Computed values

| crystal | system | functional | remark | Ge 3d5/2 core ionization energy (relative to the vacuum level of the surface with no adsorbate, calibrated using one experimental peak) [eV] | Ge 3d5/2 relative binding energy (substrate line set to zero) [eV] |
|---|---|---|---|---|---|
| p(2×2) asymmetric-dimer reconstruction of clean Ge(100) | surface Ge atom (bonded to 3 Ge, and to N of the adsorbate; 0.7 Å below the adsorbate-free surface's top heavy atom) beside intact adsorbed NH3, θ = 0.78 nm⁻² | PBEsol ΔSCF on r²SCAN+rVV10 geometries | a 3p hole stands in for the 3d one | 34.24 | 0.42 |